Ca2Hf7O16 (space group R-3) / r2SCAN meta-GGA / theoretical density 8.64 g/cm3 / cohesive energy 7.51 eV per atom; vs experiment: density = 8.346 g/cm³ (powder)
HgAl2GeSb4 (space group I-42m), temperature: 300, grain: 50 / Boltzmann equation in PET-MAD, on a structure that the potential relaxed and DFT didn't / mean phonon thermal conductivity κph at room temperature and 50 nm grain size from the Boltzmann transport equation with a machine-learned interatomic potential 1.96 W/m-K
MnSc2Se2S2 (space group Cm) / HSE06 hybrid DFT / theoretical minimum direct energy gap 1.81 eV / theoretical density 4.00 g/cm3 / energy relative to competing phases 35 meV per atom
NaZn13 (space group Fm-3c) / r2SCAN meta-GGA / theoretical density 6.60 g/cm3 / cohesive energy 1.53 eV per atom / DOS(EF) 0.106 per eV per atom
rhombohedral perovskite LaAlO3, temperature: 300, grain: 20 / Boltzmann equation in PET-MAD, on a structure that the potential relaxed and DFT didn't / average κL at room temperature (MLIP, BTE) 11.84 W/m-K / largest principal value of the lattice thermal conductivity tensor at room temperature (machine learning interatomic potential, phonon BTE) 12.92 W/m-K / min. principal κL (300 K, BTE, MLIP) 11.29 W/m-K / MLIP-based Boltzmann-transport lattice thermal conductivity anisotropy (highest/lowest direction) at room temperature 1.14 / average lattice thermal conductivity without isotope scattering at room temperature from the Boltzmann transport equation with a machine-learned interatomic potential 11.85 W/m-K / mean frequency-normalised phonon linewidth at room temperature from MLIP-based Boltzmann transport 2.10 %; vs experiment: thermal conductivity = 0.32 W/(cm K) (single crystal, substrate at superconducting YBCO bolometer operating temperature)
BaY4Ge3Si2O17 (space group P2_1/m) / HSE06 hybrid DFT / volume 14.0 Å³/atom
CuAlTe2 (space group P-4m2), carriers: electrons / a thermal average over PBEsol's bands (fitted to HSE06's, with spin-orbit coupling) / electron conductivity effective mass (HSE06) 0.238 m_0
Ta3Al (space group Pm-3n) / r2SCAN meta-GGA / theoretical energy gap 0.00 eV; vs experiment: Ta3Al (phase not stated): band gap = 0 eV (metallic, no gap)
NiNb8PTe8 (space group C2/m) / r²SCAN+rVV10 / current spin polarization (I_maj − I_min)/(I_maj + I_min) 1 % / rms group velocity of electrons at the Fermi energy 1.92 10⁵ m/s / minimum plasma energy ħω_p over all directions 0.70 eV / resistivity scaling figure of merit ρ0 × λ 51.7 10⁻¹⁶ Ω m² / best-axis ρλ product 35.6 10⁻¹⁶ Ω m² / resistivity times electron mean free path along the axis where the product is largest 154.7 10⁻¹⁶ Ω m²
MgZn4Be3Te8 (space group P-4) / r2SCAN meta-GGA / volume 26.8 Å³/atom
TaCl3 (space group P-62m) / r²SCAN+rVV10 / net magnetization 0.00 μ_B/atom
HfSb2O4S (space group P4/mmm) / r²SCAN+rVV10 / theoretical minimum direct energy gap 0.86 eV
Si4BC4P (space group R3m), start: HSE06 / G₀W₀@HSE06 / lowest direct QP gap from one-shot GW on HSE06 with spin-orbit interaction included 3.71 eV / Eg^dir − Eg (HSE06+G0W0, with SOC) 1.59 eV
InAl3BAs5 (space group P2_1) / a learned potential, on a structure that the potential relaxed and DFT didn't / mean atomic volume of the structure optimised with a machine-learned potential and not with DFT 21.32 Å³/atom / formation energy from a machine-learning potential on its own relaxed structure without DFT relaxation -0.391 eV per atom / MLIP energy above competing phases (MLIP-relaxed structure, no DFT relaxation) 91 meV per atom
MgGeN2 (space group I-42d), temperature: 300 / Boltzmann equation in PET-MAD, on a structure that the potential relaxed and DFT didn't / average κL at room temperature (MLIP, BTE) 62.45 W/m-K / largest principal value of the lattice thermal conductivity tensor at room temperature (machine learning interatomic potential, phonon BTE) 64.44 W/m-K / min. principal κL (300 K, BTE, MLIP) 61.45 W/m-K / MLIP-based Boltzmann-transport lattice thermal conductivity anisotropy (highest/lowest direction) at room temperature 1.05 / average lattice thermal conductivity without isotope scattering at room temperature from the Boltzmann transport equation with a machine-learned interatomic potential 70.03 W/m-K / mean frequency-normalised phonon linewidth at room temperature from MLIP-based Boltzmann transport 0.36 %
ordered AgGaTe0.5S1.5 (space group C2) / strained cells' levels (r²SCAN, without spin-orbit coupling) / deformation potential constant for holes 2.2 eV
LiLaAl4Si4 (space group P-3m1) / r2SCAN meta-GGA / theoretical density 2.97 g/cm3 / energy relative to competing phases 45 meV per atom / cohesive energy 4.12 eV per atom / DOS(EF) 0.18 per eV per atom
(11-21)-oriented KGa4AlSnP6 surface (space group P3m1) / r2SCAN meta-GGA (remark: may be polar) / γ_surf 0.87 J m-2
Tb3ThC2 (space group R-3m) / vdW-DF-cx (remark: 4f levels left out) / theoretical energy gap 0.00 eV
Cu3Ta4O12 (space group Im-3) / r²SCAN+U (remark: the magnetic order is undecided) / net magnetization 0.05 μ_B/atom
Ti2InN (space group P6_3/mmc), spin-orbit: if heavy / r2SCAN meta-GGA / Allen-Dynes logarithmic average frequency ωln (r2SCAN, any SOC correction included) 27.7 meV / r2SCAN London penetration depth λL in the clean limit, including any SOC correction 70 nm / intrinsic coherence length ξ0 (r²SCAN, SOC-corrected where applicable) 319 nm / spread of the SC gap Δ(k) over the FS (r2SCAN, incl. any SOC correction) 120 % / r2SCAN λ⟨ω²⟩ with spin-orbit correction where applied 538 meV² / depairing critical current density in the clean limit 6 MA/cm²
BeSb2 (space group P41212) / r2SCAN meta-GGA / theoretical density 5.24 g/cm3 / energy relative to competing phases 21 meV per atom / cohesive energy 2.95 eV per atom
KBa6In2O6 (space group I4/mmm) / DFT (PBEsol) / theoretical density 5.73 g/cm3 / energy relative to competing phases 56 meV per atom / DOS(EF) 0.13 per eV per atom
(01-12)-oriented MgFe2PdO6 surface (space group R3) / r²SCAN+U (remark: may be polar) / γ_surf 1.38 J m-2